We ran PBE+D3 on a (010)-oriented GeSiO4 surface (space group No. 65) (slab thickness = 9.2 Å) and found that its calculated min. direct gap is 2.043 eV. We ran HSE06@PBE on the (11-20) surface of ZnCd2Se2Te (space group P3m1) (6.6 Å film) and found that its EA is 3.76 eV. We ran r2SCAN meta-GGA on a (11-20)-oriented InBNP surface (space group No. 156) (slab thickness = 5.1 Å) and found that its EA is 4.43 eV. We ran PBE+D3(BJ) on Bi on the Se site in SnPtS3Se (space group No. 156) ((0001) biaxial strain ε_∥ = -0.8% (ordered-cell indexing), 1 of 4 sublattice sites) and found that its lattice parameter a is 3.618 Å, its c-axis length is 11.38 Å, its ⟨d⟩ from the doped site to its 3 NNs is 3.063 Å and its change in cell volume per atom is 2.248 %. When B on the Si site (site 2 of 3) in SnSi5Ge6 (space group No. 25) (sublattice concentration 1/10) is calculated with DFT (PBEsol), the calculated HOMO-LUMO gap is 0.000 eV. We ran PBE+D3(BJ) on the (100) surface plane of cassiterite (SnO2) (slab thickness = 9.7 Å) and found that its ionization energy is 7.78 eV. In experiments on SnO2 (P42/mnm), the ionisation energy is 8.6 eV. We ran rSCAN on alpha-quartz SiO2 (space group No. 154) and found that its average electron effective mass is 0.49 mₑ. When SiO2 (amorphous) is measured, the electron mass is 0.5 m_e (film, tunnelling effective mass, thermally grown thin oxide, Fowler-Nordheim tunnelling). When GaAl4Sb5 (space group No. 160) is calculated with DFT (PBEsol), the stiffness matrix element C13 is 28.65 GPa, the stiffness matrix element C33 is 103.0 GPa, the stiffness matrix element C44 is 25.91 GPa, the VRH Poisson's ratio is 0.269, the theoretical Vickers hardness (H_v, empirical model) is 4.416 GPa and the v_L (polycrystal) is 4.547 km/s. When the neutral Ni vacancy in L12 NiPt3 (space group No. 221) (calculated in a cell of 32 atoms) is calculated with HSE06 hybrid DFT (remark: doubtful: the k-mesh, or the interpolation on it, may be too coarse), the M_tot per cell is 15.36 μB and the largest single-site spin moment (m_max) is 1.580 μB. We ran SCAN on beta-Si3N4 (space group P63/m) and found that its calculated min. direct gap is 5.124 eV. Experimentally, Si3N4 (c (cubic), Fd-3m) has a band gap of 4.8 eV. When the (11-20) surface of δ-WN (space group P-6m2) (8.5 Å film) is calculated with DFT (PBEsol), the surface energy σ is 2.06 J/m^2. When a neutral Ga-on-Al antisite in GaAlNAs (space group P3m1) (36-atom cell, from the pure elements) is calculated with PET-OMAD-S (machine-learned potential), the E_form is 0.62 eV. We ran LAK on a (11-20)-oriented InAlPAs surface (space group No. 160) (slab thickness = 8.2 Å) (remark: doubtful: it includes the strain energy of another functional's geometry) and found that its surface energy σ is 0.65 J/m^2. When a free-standing 2D crystal of Ge2NCl (space group No. 31) (2L) is calculated with HSE06@PBE, the EA is 4.38 eV. When NiRu3Al4 (space group No. 229) is calculated with PET-OMat-S (machine-learned potential), the average volume per atom is 13.2 Å³ per atom. We ran DFT (PBEsol) on a neutral N-on-C antisite in In4CN3 (space group No. 221) (calculated in a cell of 32 atoms) and found that its average outward displacement of the defect's nearest neighbors is -0.002 Å and its largest displacement magnitude among host-lattice atoms is 0.024 Å.